DFT results

formula  space group  theory  result
Pd$_4$LaSb  Cmmm, orthorhombic  r2SCAN meta-GGA  free-carrier plasma energy without interband screening 4.48 eV; minimum Drude plasma frequency over polarization directions 3.55 eV; position of the lowest plasmon resonance 10.69 eV; localized surface plasmon resonance quality factor −ε$_1$/ε$_2$ at 633 nm 0.37; solar-weighted absorptance of an optically thick sample 40 %; T$_{lum}$ (film thickness 10 nm) 34 %
Zn$_6$NbMg  P4/mmm, tetragonal  r2SCAN meta-GGA  free-carrier plasma energy without interband screening 4.22 eV; minimum Drude plasma frequency over polarization directions 3.84 eV; position of the lowest plasmon resonance 13.97 eV; localized surface plasmon resonance quality factor −ε$_1$/ε$_2$ at 633 nm 0.01; solar-weighted absorptance of an optically thick sample 40 %; T$_{lum}$ (film thickness 10 nm) 18 %
Au$_4$Pt  Cmmm, orthorhombic  r2SCAN meta-GGA  free-carrier plasma energy without interband screening 6.85 eV; minimum Drude plasma frequency over polarization directions 6.43 eV; localized surface plasmon resonance quality factor −ε$_1$/ε$_2$ at 633 nm 0.53; solar-weighted absorptance of an optically thick sample 32 %; T$_{lum}$ (film thickness 10 nm) 31 %; spectral extent of optical hyperbolicity 0.00 eV
CoNiPt  I4mm  r2SCAN meta-GGA  free-carrier plasma energy without interband screening 6.68 eV; minimum Drude plasma frequency over polarization directions 5.62 eV; localized surface plasmon resonance quality factor −ε$_1$/ε$_2$ at 633 nm 0.35; solar-weighted absorptance of an optically thick sample 28 %; T$_{lum}$ (film thickness 10 nm) 16 %; spectral extent of optical hyperbolicity 0.00 eV
RhNiAs  P4/nmm, tetragonal  r2SCAN meta-GGA  free-carrier plasma energy without interband screening 3.31 eV; minimum Drude plasma frequency over polarization directions 2.89 eV; position of the lowest plasmon resonance 19.74 eV; solar-weighted absorptance of an optically thick sample 47 %; T$_{lum}$ (film thickness 10 nm) 23 %; spectral extent of optical hyperbolicity 0.00 eV
PdAg$_3$Br$_6$Cl$_2$  C2/m, monoclinic  r2SCAN+rVV10  free-carrier plasma energy without interband screening 1.42 eV; minimum Drude plasma frequency over polarization directions 0.93 eV; position of the lowest plasmon resonance 17.61 eV; solar-weighted absorptance of an optically thick sample 69 %; T$_{lum}$ (film thickness 10 nm) 69 %; spectral extent of optical hyperbolicity 0.06 eV
CaZrCu4Al2  P-6m2  r2SCAN meta-GGA  free-carrier plasma energy without interband screening 3.74 eV; minimum Drude plasma frequency over polarization directions 2.10 eV; position of the lowest plasmon resonance 13.70 eV; solar-weighted absorptance of an optically thick sample 46 %; T$_{lum}$ (film thickness 10 nm) 26 %; spectral extent of optical hyperbolicity 0.09 eV
AlGa$_4$Cu  I4/mcm, tetragonal  r2SCAN meta-GGA  free-carrier plasma energy without interband screening 7.02 eV; minimum Drude plasma frequency over polarization directions 6.20 eV; position of the lowest plasmon resonance 14.60 eV; localized surface plasmon resonance quality factor −ε$_1$/ε$_2$ at 633 nm 0.85; solar-weighted absorptance of an optically thick sample 19 %; T$_{lum}$ (film thickness 10 nm) 8 %
Mg6PtZn  I4/mmm  r2SCAN meta-GGA  free-carrier plasma energy without interband screening 6.61 eV; minimum Drude plasma frequency over polarization directions 5.64 eV; position of the lowest plasmon resonance 11.84 eV; localized surface plasmon resonance quality factor −ε$_1$/ε$_2$ at 633 nm 1.5; solar-weighted absorptance of an optically thick sample 19 %; T$_{lum}$ (film thickness 10 nm) 22 %
CoCrV  P4/nmm, tetragonal  r2SCAN meta-GGA  free-carrier plasma energy without interband screening 2.90 eV; minimum Drude plasma frequency over polarization directions 1.66 eV; position of the lowest plasmon resonance 16.57 eV; solar-weighted absorptance of an optically thick sample 41 %; T$_{lum}$ (film thickness 10 nm) 12 %; spectral extent of optical hyperbolicity 0.00 eV
SnSc$_6$As$_3$P$_2$  C2/m, monoclinic  r2SCAN meta-GGA  free-carrier plasma energy without interband screening 2.87 eV; minimum Drude plasma frequency over polarization directions 2.26 eV; position of the lowest plasmon resonance 16.90 eV; solar-weighted absorptance of an optically thick sample 56 %; T$_{lum}$ (film thickness 10 nm) 31 %; spectral extent of optical hyperbolicity 0.00 eV
D023 HfAl3  I4/mmm  r2SCAN meta-GGA  free-carrier plasma energy without interband screening 4.67 eV; minimum Drude plasma frequency over polarization directions 3.67 eV; position of the lowest plasmon resonance 16.71 eV; solar-weighted absorptance of an optically thick sample 41 %; T$_{lum}$ (film thickness 10 nm) 15 %; spectral extent of optical hyperbolicity 0.00 eV
AlTa$_2$B$_6$  P6/mmm, hexagonal  r2SCAN meta-GGA  free-carrier plasma energy without interband screening 6.14 eV; minimum Drude plasma frequency over polarization directions 5.96 eV; localized surface plasmon resonance quality factor −ε$_1$/ε$_2$ at 633 nm 0.01; solar-weighted absorptance of an optically thick sample 38 %; T$_{lum}$ (film thickness 10 nm) 21 %; spectral extent of optical hyperbolicity 0.00 eV
Zn$_5$Ni$_2$La  Immm, orthorhombic  r2SCAN meta-GGA  free-carrier plasma energy without interband screening 5.08 eV; minimum Drude plasma frequency over polarization directions 4.24 eV; position of the lowest plasmon resonance 12.98 eV; localized surface plasmon resonance quality factor −ε$_1$/ε$_2$ at 633 nm 0.79; solar-weighted absorptance of an optically thick sample 30 %; T$_{lum}$ (film thickness 10 nm) 30 %
Sn$_2$Cu$_4$S$_5$  R$\bar{3}$m, rhombohedral  r2SCAN meta-GGA  free-carrier plasma energy without interband screening 2.57 eV; minimum Drude plasma frequency over polarization directions 1.85 eV; position of the lowest plasmon resonance 17.42 eV; solar-weighted absorptance of an optically thick sample 59 %; T$_{lum}$ (film thickness 10 nm) 35 %; spectral extent of optical hyperbolicity 0.00 eV
titanium diarsenide  C2/m, monoclinic  r2SCAN meta-GGA  free-carrier plasma energy without interband screening 2.91 eV; minimum Drude plasma frequency over polarization directions 2.25 eV; position of the lowest plasmon resonance 19.29 eV; solar-weighted absorptance of an optically thick sample 45 %; T$_{lum}$ (film thickness 10 nm) 21 %; spectral extent of optical hyperbolicity 0.00 eV
NiTmB$_4$  Pbam, orthorhombic  r2SCAN meta-GGA  free-carrier plasma energy without interband screening 3.31 eV; minimum Drude plasma frequency over polarization directions 2.31 eV; position of the lowest plasmon resonance 20.41 eV; solar-weighted absorptance of an optically thick sample 52 %; T$_{lum}$ (film thickness 10 nm) 38 %; spectral extent of optical hyperbolicity 0.00 eV
PdMo$_4$Ti$_5$  P4/mmm, tetragonal  r2SCAN meta-GGA  free-carrier plasma energy without interband screening 5.22 eV; minimum Drude plasma frequency over polarization directions 3.56 eV; position of the lowest plasmon resonance 10.98 eV; localized surface plasmon resonance quality factor −ε$_1$/ε$_2$ at 633 nm 0.24; solar-weighted absorptance of an optically thick sample 33 %; T$_{lum}$ (film thickness 10 nm) 23 %
AuAgRhLa$_2$  P2$_1$/m, monoclinic  r2SCAN meta-GGA  free-carrier plasma energy without interband screening 2.95 eV; minimum Drude plasma frequency over polarization directions 2.67 eV; position of the lowest plasmon resonance 11.00 eV; localized surface plasmon resonance quality factor −ε$_1$/ε$_2$ at 633 nm 0.02; solar-weighted absorptance of an optically thick sample 44 %; T$_{lum}$ (film thickness 10 nm) 29 %
InTa2S6  P-3m1  r2SCAN meta-GGA  free-carrier plasma energy without interband screening 1.44 eV; minimum Drude plasma frequency over polarization directions 1.20 eV; position of the lowest plasmon resonance 19.95 eV; solar-weighted absorptance of an optically thick sample 64 %; T$_{lum}$ (film thickness 10 nm) 38 %; spectral extent of optical hyperbolicity 0.00 eV
Y2ZrIn  P4/mmm  r2SCAN meta-GGA  free-carrier plasma energy without interband screening 3.05 eV; minimum Drude plasma frequency over polarization directions 2.16 eV; position of the lowest plasmon resonance 13.15 eV; solar-weighted absorptance of an optically thick sample 45 %; T$_{lum}$ (film thickness 10 nm) 25 %; spectral extent of optical hyperbolicity 0.00 eV
Ni$_9$BaAs$_5$  P6$_3$/mmc, hexagonal  r2SCAN meta-GGA  free-carrier plasma energy without interband screening 2.23 eV; minimum Drude plasma frequency over polarization directions 1.53 eV; position of the lowest plasmon resonance 15.83 eV; localized surface plasmon resonance quality factor −ε$_1$/ε$_2$ at 633 nm 0.13; solar-weighted absorptance of an optically thick sample 47 %; T$_{lum}$ (film thickness 10 nm) 30 %
Sn$_8$Au$_2$Ag  C2/m, monoclinic  r2SCAN meta-GGA  free-carrier plasma energy without interband screening 5.89 eV; minimum Drude plasma frequency over polarization directions 5.13 eV; position of the lowest plasmon resonance 12.55 eV; localized surface plasmon resonance quality factor −ε$_1$/ε$_2$ at 633 nm 0.94; solar-weighted absorptance of an optically thick sample 20 %; T$_{lum}$ (film thickness 10 nm) 13 %
Mo$_2$NbZr  P4/mmm, tetragonal  r2SCAN meta-GGA  free-carrier plasma energy without interband screening 7.50 eV; minimum Drude plasma frequency over polarization directions 7.33 eV; position of the lowest plasmon resonance 11.47 eV; localized surface plasmon resonance quality factor −ε$_1$/ε$_2$ at 633 nm 0.20; solar-weighted absorptance of an optically thick sample 31 %; T$_{lum}$ (film thickness 10 nm) 24 %
YRhGe3  I4mm  r2SCAN meta-GGA  free-carrier plasma energy without interband screening 4.07 eV; position of the lowest plasmon resonance 16.71 eV; localized surface plasmon resonance quality factor −ε$_1$/ε$_2$ at 633 nm 0.06; solar-weighted absorptance of an optically thick sample 42 %; T$_{lum}$ (film thickness 10 nm) 20 %; spectral extent of optical hyperbolicity 0.00 eV
AgPt$_3$P  C2/m, monoclinic  r2SCAN meta-GGA  free-carrier plasma energy without interband screening 4.27 eV; minimum Drude plasma frequency over polarization directions 3.85 eV; localized surface plasmon resonance quality factor −ε$_1$/ε$_2$ at 633 nm 0.12; solar-weighted absorptance of an optically thick sample 43 %; T$_{lum}$ (film thickness 10 nm) 30 %; spectral extent of optical hyperbolicity 0.00 eV
PdNiLaSb$_2$  P4/nmm, tetragonal  r2SCAN meta-GGA  free-carrier plasma energy without interband screening 3.64 eV; minimum Drude plasma frequency over polarization directions 2.77 eV; position of the lowest plasmon resonance 14.49 eV; solar-weighted absorptance of an optically thick sample 46 %; T$_{lum}$ (film thickness 10 nm) 32 %; spectral extent of optical hyperbolicity 0.00 eV
Zn$_3$RuY$_4$  Pmmm, orthorhombic  r2SCAN meta-GGA  free-carrier plasma energy without interband screening 3.91 eV; minimum Drude plasma frequency over polarization directions 3.21 eV; position of the lowest plasmon resonance 12.50 eV; solar-weighted absorptance of an optically thick sample 45 %; T$_{lum}$ (film thickness 10 nm) 26 %; spectral extent of optical hyperbolicity 0.00 eV
Zr2RhAu  P4/mmm  r2SCAN meta-GGA  free-carrier plasma energy without interband screening 4.51 eV; minimum Drude plasma frequency over polarization directions 2.60 eV; position of the lowest plasmon resonance 11.93 eV; localized surface plasmon resonance quality factor −ε$_1$/ε$_2$ at 633 nm 0.86; solar-weighted absorptance of an optically thick sample 35 %; T$_{lum}$ (film thickness 10 nm) 42 %
GaIr$_3$La$_2$Ge$_4$  P$\bar{4}$m2, tetragonal  r2SCAN meta-GGA  free-carrier plasma energy without interband screening 4.15 eV; minimum Drude plasma frequency over polarization directions 2.34 eV; position of the lowest plasmon resonance 15.88 eV; localized surface plasmon resonance quality factor −ε$_1$/ε$_2$ at 633 nm 0.24; solar-weighted absorptance of an optically thick sample 43 %; T$_{lum}$ (film thickness 10 nm) 35 %
Ag5Zn3  Cmmm  r2SCAN meta-GGA  free-carrier plasma energy without interband screening 8.55 eV; minimum Drude plasma frequency over polarization directions 7.78 eV; localized surface plasmon resonance quality factor −ε$_1$/ε$_2$ at 633 nm 2.8; solar-weighted absorptance of an optically thick sample 15 %; T$_{lum}$ (film thickness 10 nm) 39 %; spectral extent of optical hyperbolicity 0.00 eV
InTa$_6$Sb  Pm$\bar{3}$, cubic  r2SCAN meta-GGA  free-carrier plasma energy without interband screening 3.73 eV; position of the lowest plasmon resonance 20.11 eV; solar-weighted absorptance of an optically thick sample 43 %; T$_{lum}$ (film thickness 10 nm) 18 %; average interband contribution to Im(ε) in the 800–2500 nm range 32